β-Ti3Au in Pm-3n by PBEsol -> density of electronic states g(E) within roughly 0.4 eV on either side of the Fermi level 1.036 states/eV per atom